Calculated properties

CaCu2Mg5 in #71
functional: r2SCAN
unit-cell parameter a: 4.186 Å
b-axis lattice constant: 8.164 Å
c: 10.10 Å
crystallographic density D_x: 2.779 g/cm3
mean nearest-neighbour (NN) spacing: 2.725 Å
mean Cu–neighbor distance (7 nearest neighbors): 2.727 Å

Se5TeZn6 in #8, neutral Te_Se (site 4 of 5), relative to the pure elements, supercell of 36 atoms
functional: HSE06
remark: doubtful: it includes the strain energy of another functional's geometry
formation enthalpy: 0.65 eV

AlN8Sc7 in #166, O_N (site 2 of 4), x_O = 4.17%
functional: HSE06
calculated width of the largest electronic gap close to E_F: 1.117 eV
calculated gap between the highest occupied and lowest unoccupied levels: 0.000 eV

MgSSe3Zn3 in #8, (010) surface plane, t_film = 4.0 Å
functional: HSE06
mean nearest-neighbour (NN) spacing: 2.339 Å
slab thickness between the outermost nuclei: 2.658 Å
separation of the closest pair of atoms: 2.267 Å

Co9Ir5 in #156, Ni_Ir (site 5 of 5), x_Ni = 6.67%
functional: PBEsol
density of electronic states g(E) within roughly 0.4 eV on either side of the Fermi level: 1.207 states/eV per atom
spin polarisation in the vicinity of the Fermi level: -8.92 %
total magnetic moment per cell: 45.71 Bohr magnetons
largest on-site spin moment: 1.709 Bohr magnetons

F2O3Sr4 in #12, (010) surface plane, t_film = 7.2 Å
functional: HSE06
calculated energy band gap: 3.01 eV

low-cristobalite AlPO4 in C2221
functional: r2SCAN
unit-cell parameter a: 7.096 Å
b-axis lattice constant: 7.108 Å
c: 6.994 Å
experiment: a = 5.01 Å (C30 type, on the paper's own axes)

Cs2SnF6 (cesium hexafluorostannate) in #225
functional: r2SCAN
calculated width of the largest electronic gap close to E_F: 6.784 eV
calculated gap between the highest occupied and lowest unoccupied levels: 6.784 eV